First-principles data

With LAK, we obtain for BaCo2As2 [I4/mmm] (+4.5% biaxial strain in the (001) plane) a density of electronic states g(E) within roughly 0.2 eV on either side of the Fermi level of 0.557 states/eV per atom, a spin polarization ratio near the Fermi energy of 22.26 % and a maximum local spin moment of 0.808 Bohr magnetons.

With rev-vdW-DF2, we obtain for VSn<sub>2</sub>S<sub>5</sub>Se [P3m1] (-1.6% [1-100] uniaxial strain) a density of electronic states g(E) within roughly 0.2 eV on either side of the Fermi level of 0.226 states/eV per atom, a spin polarization ratio near the Fermi energy of 90.38 %, a maximum local spin moment of 1.158 Bohr magnetons, an E(ε) − E(0) of 1.920 meV/atom and an axial stress under uniaxial loading (tensile positive) of -1.748 GPa.